Compound; Case; Theory; Remark; E_TS(covered) − E_TS(clean), both relative to the gas phase [eV]
C₂H₂(ad) → CHC(ad) + H(ad) on RuSi(110) (CsCl prototype, Ru/Si-terminated) with SiCl precoverage 9.3 nm⁻²; 0.97 nm² cell; optB88-vdW//rev-vdW-DF2; "the same calculation in rev-vdW-DF2 missed its lab check on clean surfaces' barriers; the layer has a lower arrangement that the search missed; the surface itself rearranges; the layer rearranges into a lower form than its reference; the top lies below the separated reactants or products"; 0.55